DFT results

crystal; symmetry; method; formation energy from the elements [eV atom⁻¹]
Sc3In2N5; C2/m; r2SCAN; -1.2